{"compound": "amorphous oxide of In and Ga in the atomic ratio 1:2", "system": "Ga atom (bonded to 4 O; to 5 O without the defect; 3.92 Å from the defect) at an O vacancy (charge 0; the missing O was bonded to 2 In and 1 Ga; nearest metals Ga at 1.4 Å, In at 2.1 Å, In at 2.5 Å, Ga at 2.9 Å and Ga at 3.3 Å)", "method": "r²SCAN", "remark": "such values missed their lab check; a learned potential made the glass; the sign means little, as η is near 1", "quadrupole coupling C_Q of ⁷¹Ga [MHz]": -23.0, "field-gradient asymmetry η": 0.94}
{"compound": "boundary diffusion of H in fcc Ir along the Σ11 (113)[11̄0] symmetric tilt boundary", "method": "RPBE", "remark": "the same calculation in r2SCAN missed its lab check", "segregation energy from its most stable site in bulk Ir (negative if bound) [eV]": -0.39}
{"compound": "α-cristobalite SiO₂(101) with NH₂ at an areal density of 4.9 × 10¹⁴ cm⁻²", "system": "reaction N-H* + MgCp2 → N-Mg(C5H5)* + CpH (first ligand exchange), periodic cell with a 1.63 nm² cross section", "method": "r2SCAN+rVV10", "remark": "the surface is metastable, as it has a lower form", "highest occupied level of the slab (before the step, relative to vacuum) [eV]": -5.93, "lowest unoccupied level of the slab (before the step, relative to vacuum) [eV]": -0.50, "highest occupied level of the slab (after the step, with any gaseous product gone, relative to vacuum) [eV]": -5.39, "lowest unoccupied level of the slab (after the step, with any gaseous product gone, relative to vacuum) [eV]": -0.97}
{"compound": "bare Au(111) surface", "system": "ordered monolayer of the phosphonic acid C6H7O3P (R-PO(OH)2 → RPO3* + H2, R = phenyl), grafting density 3.92 molecules/nm², 2 per simulation cell", "method": "rev-vdW-DF2", "remark": "not checked against measurements; without the herringbone reconstruction", "reaction energy per molecule (from the uncoated surface and the gas, negative if favourable) [eV]": 0.87, "reaction energy per area (from the uncoated surface and the gas, negative if favourable) [eV/nm²]": 3.4, "work function of the uncoated surface [eV]": 5.49}
{"compound": "amorphous oxide of In and Zn in the atomic ratio 1:5", "system": "Zn atom (neighbours O at 1.98, 1.99 and 2.01 Å; H at 1.66 Å; nearest metal Zn at 2.69 Å; 1.66 Å from the defect) at an O vacancy holding two H (charge +2; as one H on metal and a hydroxyl; the missing O was bonded to 4 Zn; nearest metals Zn at 1.9 Å, Zn at 2.0 Å, Zn at 2.2 Å, Zn at 2.4 Å and Zn at 2.7 Å)", "method": "r2SCAN ΔSCF", "remark": "not checked against measurements; a learned potential made the glass; without the cell's charged background, about 0.2 eV higher per unit of positive charge", "core-level Zn 2p binding-energy shift (relative to its element's mean in the defect-free film) [eV]": 0.36}
{"compound": "chlorine-modified wurtzite ZnO(101̄0) (formerly bare, O substituted by 2 Cl, 0.7 per nm²)", "system": "recoil ejection of ZnCl from the surface, kick away from the surface along its normal, on ZnCl as a whole incl. bridging ligands, 2 Zn-O, 1 Zn-Cl and 1 Cl-Zn anchoring bonds, Zn 1.71 Å below the topmost atom, 1.34 nm² cell, 0 K", "method": "r²SCAN", "remark": "not checked against measurements", "frozen-atom removal energy (to take neutral ZnCl far away with every atom frozen) [eV]": 5.95}
{"compound": "an O vacancy with added H and F near the interface of amorphous SiO2 on amorphous InGaZnO4", "system": "1.6 Å into the amorphous SiO2 from interface 1", "method": "r²SCAN", "remark": "one site in one model; not checked against measurements", "binding energy (positive if bound) relative to a free H atom and a free F atom (charge 0 before and after) [eV]": 8.01}
{"compound": "amorphous In-Ga-Zn oxide (In:Ga:Zn = 3:2:1)", "system": "In atom (with a share of the trapped electrons; neighbours O at 2.14, 2.26, 2.27 and 2.34 Å; nearest metal In at 3.00 Å; 4.72 Å from the defect) at interstitial H (charge -1; as a hydroxyl; nearest metals In at 2.4 Å, Zn at 2.4 Å, In at 2.5 Å, Ga at 2.6 Å and In at 3.1 Å)", "method": "r²SCAN", "remark": "such values missed their lab check, which had only other elements; a learned potential made the glass; metals trap two of the electrons, and in HSE06 such forms are almost never as stable as charge +1", "quadrupole coupling C_Q of ¹¹⁵In [MHz]": 278, "field-gradient asymmetry η": 0.58}